Within PBEsol on r2SCAN+rVV10 geometries, an unsupported 5-cation-layer (111) slab cleaved from ferroelectric o-ZrO2 (Pca21) (polar axis along c, under -1.5% biaxial strain, 1 OH⁻ adsorbed on the positive surface and 1 H⁺ on the negative surface per 44 Å² cell) (remark: not checked against measurements) is found to have a specific surface energy (mean of both faces, relative to the equally strained crystal and free H2O at 0 K) of 0.8 J/m², an energy relative to the bulk monoclinic (P21/c) phase without strain and free H2O at 0 K of 297.9 meV per cation, a parent-crystal energy at the film's strain, referenced to the bulk monoclinic P21/c phase at zero strain of 63.7 meV per cation and a reaction energy ΔE per +/− charge pair deposited on the surfaces of the adsorbate-free slab, with H2O as reactant (negative if downhill) of -2.257 eV.
Within r2SCAN+rVV10, an unsupported 12-cation-layer (010) slab cleaved from ferroelectric o-Hf0.5Zr0.5O2 (Pca21) (polar c axis, layer-by-layer Hf/Zr ordering, no adsorbates) (remark: not checked against measurements) is found to have a specific surface energy (mean of both faces) of 2.2 J/m², an energy difference E − E_m (m: bulk monoclinic P21/c phase) of 342.9 meV per cation, a bulk energy of the parent phase with respect to monoclinic P21/c bulk of 38.7 meV per cation and a magnitude of the vacuum-level step across the film of 0.00 eV.
Within one-shot HSE06 on r2SCAN+rVV10 orbitals and geometries, a free-standing β-Ga2O3 (010) slab (C2/m phase) with 7 cation layers (hkl relative to a 12.2 Å × 3.0 Å × 5.8 Å cell, unpassivated) (remark: not checked against measurements; it may have no barrier to the lower form; only metastable) is found to have a specific surface energy (mean of both faces) of 1.5 J/m² and an energy relative to the bulk β (C2/m) phase of 474.5 meV per cation.
Within optB88-vdW//rev-vdW-DF2, the (102) surface of rhodium silicide (RhSi) (space group Pnma, no. 62) (outer planes as cut: Rh/Rh/Si/Rh at depths of 0.0/0.5/1.1/1.4 Å, axes: 5.6 × 3.1 × 6.4 Å) (remark: not checked against measurements) is found to have a specific surface energy (at mid-range chemical potentials) of 2.2 J/m².
an M-phase (P21/c) HfO2 (011) film with 8 layers of metal ions and vacuum on both sides (double-sided HCl adsorption, 1 per side per 37 Å² cell) was studied in PBEsol on r2SCAN+rVV10 geometries (remark: not checked against measurements), where its specific surface energy (mean of both faces, relative to the crystal and free HCl at 0 K) equals 0.5 J/m², its formation energy relative to monoclinic P21/c bulk and gas-phase HCl at 0 K equals 146.1 meV per cation and its reaction energy per HCl taken up by the bare film (negative if exothermic) equals -2.633 eV.
Within LDA on r2SCAN+rVV10 geometries, an unsupported (101) thin film of I41/amd anatase TiO2 with a thickness of 3 metal-atom layers (clean surface) (remark: not checked against measurements) is found to have a specific surface energy (mean of both faces) of 0.8 J/m² and a magnitude of the vacuum-level step across the film of 0.00 eV.
Within RPBE//rev-vdW-DF2, the (11-20) surface of VSi2 (space group P6222) (outer planes as cut: V2Si2/Si2/VSi2/V2Si4 at depths of 0.0/0.1/1.2/2.3 Å) (remark: not checked against measurements) is found to have a specific surface energy of 1.9 J/m².
Within r2SCAN+rVV10//rev-vdW-DF2, the (101) Rh2Si surface (space group Pnma, no. 62) (outer planes as cut: Si/Rh/Rh/Rh at depths of 0.0/0.2/0.5/0.7 Å, number 1 by rising energy of 2 such terminations, which differ deeper down, axes: 5.5 × 3.9 × 7.4 Å) (remark: not checked against measurements) is found to have a specific surface energy (at mid-range chemical potentials) of 2.5 J/m².
Within GGA-PBEsol, the (1 1 -1) facet of tungsten disilicide (WSi2) (C11b structure, unreconstructed, vicinal to (110), second lowest-energy edge termination in PBEsol at midway chemical potentials, whose least coordinated atom is Si with 5 neighbours, stoichiometric) (remark: not checked against measurements) is found to have a specific surface energy of 2.7 J/m².
Within rev-vdW-DF2, the (112) surface of ZrAl3 (space group I4/mmm) (outer planes as cut: AlZr/Al2/AlZr/Al2 at depths of 0.0/0.7/1.3/2.0 Å, axes: 4.0 × 4.0 × 17.3 Å) (remark: not checked against measurements) is found to have a specific surface energy (at mid-range chemical potentials) of 1.9 J/m², a specific surface energy (Al-poor limit) of 1.8 J/m² and a specific surface energy (Al-rich limit) of 1.9 J/m².
Within PBEsol on r2SCAN+rVV10 geometries, a free-standing (11-20) film of 6 cation layers cut from α (corundum, R-3c) Al2O3 (indexed on a 4.8 × 4.8 × 13.0 Å cell, at -2% biaxial strain, bare) (remark: not checked against measurements) is found to have a specific surface energy (mean of both faces, relative to the equally strained crystal) of 2.1 J/m², an energy relative to the bulk α (corundum, R-3c) phase without strain of 418.5 meV per cation, an energy of the equally strained crystal that it was cut from relative to the bulk α (corundum, R-3c) phase without strain of 42.3 meV per cation and a magnitude of the vacuum-level step across the film of 0.00 eV.
Within r2SCAN+rVV10//rev-vdW-DF2, the (110) surface of ZrSi2 (space group Cmcm) (outer planes as cut: Zr/Si/Si/Si at depths of 0.0/0.5/1.2/1.6 Å, axes: 3.7 × 14.8 × 3.7 Å) (remark: not checked against measurements) is found to have a specific surface energy of 2.1 J/m².
Within r2SCAN+rVV10, a free-standing (001) film of 10 cation layers cut from rutile (P42/mnm) SnO2 (bare) (remark: not checked against measurements) is found to have a specific surface energy (mean of both faces) of 2.3 J/m², a total energy referenced to the bulk rutile structure (space group P42/mnm) of 660.1 meV per cation and a magnitude of the vacuum-level step across the film of 0.00 eV.